Task: estimate the PBEsol against the same mixture result for Ti7N8 (Fm-3m) (compare: mixture).
Answer: formation energy with respect to competing phases (PBEsol) 17 meV atom⁻¹

Q: What does PBEsol against the same mixture give for Ac₃Au₂Si₂ (Immm) (compare: mixture)?
A: The formation energy with respect to competing phases (PBEsol) is 20 meV atom⁻¹.

Task: estimate the PBEsol against the same mixture result for BaBeSi (P6₃/mmc) (compare: mixture).
Answer: formation energy with respect to competing phases (PBEsol) 143 meV atom⁻¹

Task: estimate the PBEsol against the same mixture result for InTiAsO₆ (P312) (compare: mixture).
Answer: formation energy with respect to competing phases (PBEsol) 13 meV atom⁻¹

Q: What does PBEsol against the same mixture give for scandium aluminate perovskite (compare: mixture)?
A: The formation energy with respect to competing phases (PBEsol) is 13 meV atom⁻¹.